Simulation summary

Y3PN4 [#160] by r2SCAN -> net magnetic moment 0.0 μB per atom
gamma′-GaSe [R-3m] by r2SCAN+rVV10 -> net magnetic moment 0.0 μB per atom
MnTiGeO5 [#2] by r2SCAN+U -> net magnetic moment 0.0 μB per atom
barium gallate (BaGa2O4) [#8] by r2SCANh -> net magnetic moment 0.0 μB per atom
Ag3Cu3Pa4Ta2N12 [#189] by HSE06 -> net magnetic moment 0.0 μB per atom
Ca8GeSb [#99] by vdW-DF-cx -> net magnetic moment 0.0 μB per atom
nickel aluminate (NiAl2O4) [#74] by r2SCAN+U -> net magnetic moment 0.0 μB per atom
MgVSiO4 [#74] by r2SCAN+U -> net magnetic moment 0.0 μB per atom
Na3Li3Lu4O9 [P2/m] by HSE06 -> net magnetic moment 0.0 μB per atom
CaB2C14 [#42] by r2SCAN -> net magnetic moment 0.0 μB per atom
Be2SiS4 [#121] by r2SCAN+rVV10 -> net magnetic moment 0.0 μB per atom
Al3BS6 [#7] by r2SCAN -> net magnetic moment 0.0 μB per atom
Mn3P [I4mm] by r2SCAN -> net magnetic moment 0.0 μB per atom
AgMg2InS4 [#65] by HSE06 -> net magnetic moment 0.0 μB per atom
SbICl2 [#14] by HSE06+D3 -> net magnetic moment 0.0 μB per atom
RuSbAs [#14] by r2SCAN+rVV10 -> net magnetic moment 0.0 μB per atom